Computed values

| Formula | System | Functional | Remark | Reaction Gibbs energy at 25 °C and 1 bar partial pressure of each gas [eV] | Reaction Gibbs energy at 400 °C and 1 bar partial pressure of each gas [eV] | Reaction Gibbs energy at 900 °C and 1 bar partial pressure of each gas [eV] |
|---|---|---|---|---|---|---|
| amorphous Si4O5N2 | reaction Si-N + HBr → Si-Br + H-N of one molecule with one Si-N bond, at one 1.75 Å bond picked for a low product, with the attacked Si bonded to 2 O and 2 N, and the leaving N to 3 Si at angles of 88° and 137° to the bond | r2SCAN+rVV10 | this method missed its lab check on reaction energies; a learned potential made the glass | -0.97 | -0.40 | 0.33 |
| a-LaAlO3 | reaction Al-O + NH3 → Al-NH2 + H-O of one molecule with one Al-O bond, at one 1.76 Å bond picked as typical, with the attacked Al bonded to 4 O, and the leaving O to 2 Al and 1 La at angles of 120° and 134° to the bond | r2SCAN+rVV10 | this method missed its lab check on reaction energies; a learned potential made the glass; other bonds change too; the search is unsure in glasses with a metal; the attacked bond doesn't fully break | 1.83 | 2.49 | 3.32 |
| a-TiO2 | reaction Ti-O + HBr → Ti-Br + H-O of one molecule with one Ti-O bond, at one 1.77 Å bond picked as typical, with the attacked Ti bonded to 6 O, and the leaving O to 2 Ti at an angle of 155° to the bond | r2SCAN+rVV10 | this method missed its lab check on reaction energies; a learned potential made the glass; other bonds change too; the search is unsure in glasses with a metal; the molecule splits at another bond first; the attacked bond doesn't fully break | 2.41 | 3.06 | 3.90 |
| amorphous InGaZnO4 | reaction Ga-O + NH3 → Ga-NH2 + H-O of one molecule with one Ga-O bond, at one 1.84 Å bond picked as typical, with the attacked Ga bonded to 4 O, and the leaving O to 2 Ga and 1 Zn at angles of 111° and 113° to the bond | r2SCAN+rVV10 | this method missed its lab check on reaction energies; a learned potential made the glass; other bonds change too; the search is unsure in glasses with a metal; the attacked bond doesn't fully break | 2.39 | 3.05 | 3.88 |
| a-Al3O3N | reaction Al-O + HBr → Al-Br + H-O of one molecule with one Al-O bond, at one 1.79 Å bond picked as typical, with the attacked Al bonded to 2 O and 2 N, and the leaving O to 3 Al at angles of 119° and 139° to the bond | r2SCAN+rVV10 | this method missed its lab check on reaction energies; a learned potential made the glass; other bonds change too; the search is unsure in glasses with a metal; the molecule falls apart with no barrier; includes a lasting rearrangement of the glass | 4.45 | 5.09 | 5.92 |